CsMn(PO4)2 (C2/m) | r²SCAN+U shifted to the HSE06 gap | RI at 589 nm (17° from the c axis): 1.62 | n (λ = 589 nm, E at 23° to a): 1.98 | refractive index n along [010] at λ = 589 nm: 2.00
Li16N8OTa2 (R-3, rhombohedral) | r²SCAN shifted to the HSE06 gap | ordinary-ray index of refraction at a wavelength of 589 nm: 2.17 | c-axis refractive index at 589 nm: 2.15
Na2SiN2 (Pbcn) | r²SCAN shifted to the HSE06 gap | na(589 nm): 1.82 | refractive index n along [010] at λ = 589 nm: 1.88 | c-axis refractive index at 589 nm: 1.96
ScAlSe3 (Ama2) | r²SCAN+rVV10 shifted to the HSE06 gap | na(589 nm): 2.76 | refractive index n along [010] at λ = 589 nm: 2.55 | c-axis refractive index at 589 nm: 2.74